DFT results

Within r²SCAN on HSE06 geometries, an Y_Zr-H_i pair in monoclinic ZrO2 [P2_1/c] (charge -1, spin 1/2, about C1 symmetry, nucleus: Zr with 7 O at 2.08 to 2.26 Å, 3.24 Å from the atom with the most spin) (remark: hardly checked against measurements for such a metal; this charge is never the stable one; much of the isotropic part may be the PAW potential's error; the isotropic part is numerically unsure by about 3 MHz; the orbital term is left out, and may be large; the isotropic part lacks core polarization; in a test radical the isotropic part was over 25% off the all-electron value) is found to have a ⁹¹Zr Fermi contact term A_iso of 26.2 MHz.